First-principles data

Task: estimate the r²SCAN molecular dynamics result for the recoil ejection of HfF from the surface of fluorinated m-HfO₂(001) (7.6 bridging F nm⁻²), further modified with 0.9 nm⁻² of O each replaced by 2 F (Hf at z_top − 2.23 Å (z_top = highest atom), HfF kicked as one unit along the outward normal with its shared ligands, bonded to the surface via 5 Hf-O, 1 Hf-F and 1 F-Hf, A = 1.06 nm², T = 0 K, 27.05 eV recoil, single trajectory, fragment = kicked atoms + ligands that went with them − any that came off).
Answer: sum of the atomic-sphere magnetic moments of the departing fragment at 217.55 fs 0.00 μB, sum of the atomic-sphere magnetic moments of the departing fragment at 243.5 fs 0.00 μB and sum of the atomic-sphere magnetic moments of the departing fragment at 268.82 fs 0.00 μB